Simulation summary

We ran DFT (r2SCAN) on rhombohedral Al₁₀Mg₃Gd₁₂Si₆O₄₈ in R-3 and found that its modulus of rigidity (G) is 94 GPa and its E-modulus is 237 GPa.

When tetragonal V₂MgO₄ in I4₁/amd is calculated with DFT (r2SCAN), the modulus of rigidity (G) is 67 GPa and the E-modulus is 178 GPa.

When rock-salt SrO is calculated with DFT (r2SCAN), the modulus of rigidity (G) is 60 GPa and the E-modulus is 148 GPa. Measurements on it find a shear modulus of 60.7 GPa (240 K, Hill average of single-crystal elastic constants) and a Young's modulus of 143 GPa (cubic, polycrystal, 293 K, isotropic average from single-crystal data).

We ran DFT (r2SCAN) on orthorhombic NiP₂ in Pbca and found that its modulus of rigidity (G) is 114 GPa and its E-modulus is 276 GPa.

We ran DFT (r2SCAN) on tetragonal Rh₂KP₂ in I4/mmm and found that its modulus of rigidity (G) is 37.2 GPa and its E-modulus is 92.6 GPa.

When monoclinic Cd₃Se₂S in Cc is calculated with r²SCAN+rVV10, the modulus of rigidity (G) is 15 GPa and the E-modulus is 41 GPa.

We ran DFT (r2SCAN) on TaNi5 in F-43m and found that its modulus of rigidity (G) is 117 GPa and its E-modulus is 303 GPa.

We ran DFT (r2SCAN) on cubic PdSb₂ in Pa-3 and found that its modulus of rigidity (G) is 37 GPa and its E-modulus is 98 GPa.

When rhombohedral Ta₆Ba₇O₂₁ in R-3m is calculated with DFT (r2SCAN), the modulus of rigidity (G) is 75 GPa and the E-modulus is 190 GPa.

When monoclinic LaCaLiTeO₆ in Pc is calculated with DFT (r2SCAN), the modulus of rigidity (G) is 53 GPa and the E-modulus is 134 GPa.

We ran DFT (r2SCAN) on Ag5V2O8 in P1 and found that its modulus of rigidity (G) is 11 GPa and its E-modulus is 32 GPa.

When hexagonal WZnN₂ in P6₃/mmc is calculated with DFT (r2SCAN), the modulus of rigidity (G) is 126 GPa and the E-modulus is 330 GPa.

When cubic Zn₄CuS₄Br in P2₁3 is calculated with DFT (r2SCAN), the modulus of rigidity (G) is 27 GPa and the E-modulus is 70 GPa.

We ran DFT (r2SCAN) on hexagonal AuLaSb in P6₃/mmc and found that its modulus of rigidity (G) is 36 GPa and its E-modulus is 93 GPa.

We ran DFT (r2SCAN) on orthorhombic CrLaO₃ and found that its modulus of rigidity (G) is 98 GPa and its E-modulus is 250 GPa.

We ran r²SCAN+rVV10 on rhombohedral CaGe₂As₂ in R-3m and found that its modulus of rigidity (G) is 46 GPa and its E-modulus is 108 GPa.

When monoclinic HfZnN₂ in Pm is calculated with DFT (r2SCAN), the modulus of rigidity (G) is 76 GPa and the E-modulus is 201 GPa.

When orthorhombic Sn₃CuNi₂ZrSc₂ in Imm2 is calculated with DFT (r2SCAN), the modulus of rigidity (G) is 58 GPa and the E-modulus is 149 GPa.

When LaBiOS2 in P21/m is calculated with DFT (r2SCAN), the modulus of rigidity (G) is 25 GPa and the E-modulus is 64 GPa.

When rhombohedral Al₂Y₂Si₂As in R-3m is calculated with r²SCAN+rVV10, the modulus of rigidity (G) is 54 GPa and the E-modulus is 133 GPa.

When cubic Ir₃Cr in Pm-3m is calculated with DFT (r2SCAN), the modulus of rigidity (G) is 219 GPa and the E-modulus is 533 GPa.

When fergusonite NbLaO₄ in C2/c is calculated with DFT (PBEsol), the modulus of rigidity (G) is 53 GPa and the E-modulus is 140 GPa.

When AgIn3As2Se2 in P-4m2 is calculated with r²SCAN+rVV10, the modulus of rigidity (G) is 18 GPa and the E-modulus is 50 GPa.

When Ti6O7 in P3121 is calculated with DFT (r2SCAN), the modulus of rigidity (G) is 104 GPa and the E-modulus is 269 GPa.